{"compound": "AuCs₂I", "space_group": "R3m", "method": "PBEsol", "mean electron mass [m_e]": 0.39}
{"compound": "MgCdSeTe", "space_group": "I212121", "method": "LDA", "mean electron mass [m_e]": 0.13}
{"compound": "C₂FNO", "space_group": "P1̄", "method": "r2SCAN+D3(BJ)", "remark": "doubtful", "mean electron mass [m_e]": 4.09}
{"compound": "Cd₄Se₂Te₃Zn", "space_group": "R3m", "method": "AM05+U", "remark": "doubtful: the gap is so narrow that the bands may be inverted", "mean electron mass [m_e]": 0.05}
{"compound": "Ba₂O₆PtTi", "space_group": "Fm3̄m", "method": "TASK", "remark": "doubtful", "mean electron mass [m_e]": 0.34}
{"compound": "Ca₂GaO₆Sb", "space_group": "C2/m", "method": "r2SCAN", "mean electron mass [m_e]": 0.41}
{"compound": "InO₈V₂Y", "space_group": "I4̄", "method": "TASK", "remark": "doubtful", "mean electron mass [m_e]": 1.87}
{"compound": "Cu₃S₃TaTe", "space_group": "R3m", "method": "PBEsol", "mean electron mass [m_e]": 1.19}
{"compound": "F₂NiO₂", "space_group": "P1̄", "method": "LDA+U", "remark": "doubtful", "mean electron mass [m_e]": 2.91}
{"compound": "CaPbMo2O8", "space_group": "I-4", "method": "PBEsol", "mean electron mass [m_e]": 2.03}
{"compound": "BeKP", "space_group": "P6₃/mmc", "method": "LMBJ", "mean electron mass [m_e]": 0.50}
{"compound": "Rb2Li2PbO4", "space_group": "C2/m", "method": "TASK", "mean electron mass [m_e]": 0.67}
{"compound": "BeZnTeSe", "space_group": "Pmc21", "method": "MN12-L", "mean electron mass [m_e]": 0.31}
{"compound": "KNaTeBr6", "space_group": "P312", "method": "PBEsol", "mean electron mass [m_e]": 1.37}
{"compound": "Li₃LuSc₂Te₆", "space_group": "P3̄1m", "method": "r2SCAN", "mean electron mass [m_e]": 0.58}
{"compound": "LuS₄Ta", "space_group": "C2/c", "method": "BEEF-vdW", "mean electron mass [m_e]": 0.47}
{"compound": "K2CaSnS4", "space_group": "P2/m", "method": "r2SCAN+D3(BJ)-ATM", "mean electron mass [m_e]": 0.28}
{"compound": "AgGaO₈Se₂", "space_group": "C2/m", "method": "TASK", "mean electron mass [m_e]": 0.50}
{"compound": "Be₂N₃Sb", "space_group": "Cmc2₁", "method": "PBEsol", "mean electron mass [m_e]": 0.28}
{"compound": "Mg₂Pb₃S₄Se", "space_group": "R3m", "method": "r2SCAN", "mean electron mass [m_e]": 0.65}
{"compound": "Ca3S2BrCl", "space_group": "Cm", "method": "LDA", "mean electron mass [m_e]": 0.57}
{"compound": "Be₄Br₆ClI", "space_group": "P1", "method": "r2SCAN+D3(BJ)", "mean electron mass [m_e]": 0.54}
{"compound": "PbHg2ZnTe4", "space_group": "P-4m2", "method": "PBEsol+D3(BJ)", "mean electron mass [m_e]": 0.17}
{"compound": "AgCuIn₂Se₄", "space_group": "I4̄2m", "method": "TASK", "mean electron mass [m_e]": 0.08}
{"compound": "AsB₄PSb₂", "space_group": "R3m", "method": "AK13", "mean electron mass [m_e]": 0.40}
{"compound": "BeMg₃STe₃", "space_group": "Cm", "method": "PBEsol", "mean electron mass [m_e]": 0.27}
{"compound": "Li₄Sb₂Sr", "space_group": "R3̄m", "method": "LDA", "mean electron mass [m_e]": 0.36}
{"compound": "CsKScBiTe4", "space_group": "P2/m", "method": "mBEEF", "remark": "doubtful", "mean electron mass [m_e]": 0.25}
{"compound": "Sr2AuN", "space_group": "R-3m", "method": "HLE16", "mean electron mass [m_e]": 0.27}
{"compound": "PbMgSSe", "space_group": "R3m", "method": "OFR2", "mean electron mass [m_e]": 0.29}
{"compound": "silver tetrachlorogallate", "space_group": "I4̄", "method": "HSEsol", "mean electron mass [m_e]": 0.47}
{"compound": "S₄Se₂Sn₂Ti", "space_group": "P3̄m1", "method": "vdW-DF-cx", "remark": "doubtful", "mean electron mass [m_e]": 0.66}